Simulation summary

(2×1)-reconstructed Si(100) surface with each dimer atom capped by a single H, etch step (*Si)2(*SiH)Si• + COF2(g) → (*Si)2(*SiH)SiF + COF(g) (the dangling bond taking F from COF2), lateral cell size: 1.18 nm² by transition-state theory on HSE06-D3(BJ)//r2SCAN+rVV10 with a ωB97M-V cluster correction (remark: r2SCAN+rVV10 missed its lab check on barriers; semilocal DFT tends to lower or remove radicals' barriers) => decadic logarithm of the barrier-crossing frequency per vacant site in s⁻¹ from the gas at 1 Torr and 25 °C -18.5, decadic logarithm of the barrier-crossing frequency per vacant site in s⁻¹ from the gas at 1 Torr and 250 °C -9.3, decadic logarithm of the barrier-crossing frequency per vacant site in s⁻¹ from the gas at 1 Torr and 600 °C -4.2, log base 10 of the per-second reaction rate constant of the adsorbed species at 25 °C -10.8, log base 10 of the per-second reaction rate constant of the adsorbed species at 250 °C -0.7
the aqueous cleavage of the Si-N bond of SiF3-NHSi(NH2)3 (a cluster model of silicon nitride) by HF2⁻, 3 further explicit waters, etchant at 1 mol/L, an alternative to the lowest path found, associative path by r2SCAN-D4/SMD//B3LYP-D4 (remark: this method missed its lab check; ωB97M-V's Si-N barriers are far below those from measured etch rates) => Gibbs energy of activation at 25 °C taken as the largest increase from the reactants or any preceding minimum 48.0 kJ mol⁻¹
CH3CH2I adsorbed on Mo(110) precovered with 1.7 PhEt per nm², 1.75 nm² cell, PhEt: ethylbenzene by RPBE//rev-vdW-DF2 (remark: the same calculation in rev-vdW-DF2 missed its lab check on clean surfaces; the search may have missed a lower arrangement of the layer) => adsorbate binding energy (negative = attractive) -0.24 eV
a-InGaZnO (In:Ga:Zn = 3:1:2), Ga atom (bonded to 4 O; 2.92 Å from the defect) at an O vacancy holding two H (charge 0; as two H on metals; the missing O was bonded to 2 In, 1 Ga and 1 Zn; nearest metals In at 2.0 Å, In at 2.2 Å, Ga at 2.3 Å, Zn at 2.8 Å and Ga at 3.3 Å) by LAK on r2SCAN geometries (remark: such values missed their lab check; a learned potential made the glass; includes a lasting rearrangement of the glass) => ⁷¹Ga quadrupole coupling C_Q (eQV_zz/h) -19.0 MHz
hydroxylated monoclinic HfO2(-111), with 2.3 terminal OH and 2.3 bridging OH per nm², then modified (added HCl: 0.8 per nm²), recoil ejection of Cl from the surface, kick along the outward normal to the Cl atom, which has 1 Cl-Hf bond to the surface and is outermost, 1.31 nm² cell at 0 K, one trajectory after a recoil of 6.114 eV by r2SCAN molecular dynamics => potential energy change at 10.3 fs 0.69 eV, potential energy change at 19.3 fs 1.42 eV, potential energy change at 29.8 fs 2.08 eV, potential energy change at 40.3 fs 2.56 eV, potential energy change at 52.3 fs 3.00 eV
amorphous In-Ga-Zn oxide (In:Ga:Zn = 1:3:6), Ga atom (bonded to 4 O; 3.04 Å from the defect) at an O vacancy holding one H (charge +1; as H on metal; the missing O was bonded to 1 Ga and 3 Zn; nearest metals Zn at 1.6 Å, Ga at 2.3 Å, Zn at 2.5 Å, Ga at 3.0 Å and Zn at 3.2 Å) by HSE06 on r2SCAN geometries (remark: such values missed their lab check; a learned potential made the glass) => ⁷¹Ga quadrupole coupling C_Q (eQV_zz/h) -16.0 MHz
Ru(0001), with a quarter layer of O in hcp hollows (2×2), band of the antisymmetric deformation of CH3 bonded to three Ru (the higher in wavenumber of 2 such; one mode per cell) at the reacting site after the step AlMe3 → AlMe2* + Me*, slab model with a cell area of 1.0 nm² by rev-vdW-DF2 (remark: such values missed their lab check in r2SCAN+rVV10; the product may have lower forms) => ω_harm 1378 1/cm
CO on fluorinated α-Al2O3(1-102), terminal F density 8.2 nm⁻², bridging F density 8.2 nm⁻², intact molecule, surface coverage 0.82 nm^-2 by RPBE-D3//r2SCAN+rVV10 (remark: not checked against measurements; the surface is metastable, as it has a lower form) => electronic adsorption energy ΔE_ads, exothermic negative -0.15 eV